r2SCAN+rVV10 with HSE06 band edges run on GeO (space group Pca21), Cl on O's site (remark: further charges may be stable) finished: charge-state transition level (1+/1−) referenced to the VBM = 1.61 eV, charge-state transition level (1+/1−) under the CBM = 1.11 eV
r2SCAN with HSE06 band edges run on VBiCa2O6 (space group Cmc2_1, no. 36), Bi on the Ca site finished: charge-state transition level (1+/0) referenced to the VBM = 3.05 eV, charge-state transition level (1+/0) under the CBM = 1.15 eV, charge-state transition level (0/1−) referenced to the VBM = 3.80 eV, charge-state transition level (0/1−) under the CBM = 0.40 eV